DFT results

## NiC4N2H8O4 (space group C2/m), sheet, 2 layers
HSEsol results
calculated band gap: 3.76 eV